r²SCAN+U gives TlNi2GeO3(AsO4) (R-3) a mass density of 6.17 g/cm3 and a formation energy with respect to competing phases of 21 meV/atom.
r²SCAN predicts that Cu$_{7}$Si$_{2}$ (C2/c, #15) has a mean atomic volume of 11.6 Å³ per atom.
r²SCAN+rVV10 predicts that Gd3ZnO (Pm-3m) has a mass density of 8.55 g/cm3, a formation energy with respect to competing phases of 64 meV/atom, an atomisation energy per atom of 4.82 eV per atom and a N(E$_{F}$) of 0.52 per eV per atom.
r²SCAN gives LiReO4 (P-1) a G of 17 GPa and an E-modulus of 42 GPa.
r²SCAN gives NaY$_{2}$F$_{7}$(01$\bar{1}$2) surface (R$\bar{3}$m, #166) a surface energy per unit area of 0.42 J m⁻².
r²SCAN0 gives Er$_{6}$AuAl$_{5}$O$_{18}$ (P2$_{1}$, #4) (remark: 4f moments left out) a max. atomic moment of 0.95 μB and a magnetisation μ$_{0M}$ of 0.08 T.
r²SCAN gives Ac5Ni6Rh4B10C5 (I-4m2) a formation enthalpy of -0.47 eV per atom.
the study of doping limits (r²SCAN, against HSE06's band edges) predicts that keutschite (AgCu$_{2}$AsS$_{4}$) has an n-type dopability limit below the conduction-band minimum (CBM) of 0.57 eV and a p-type dopability limit above the valence band edge of -0.79 eV.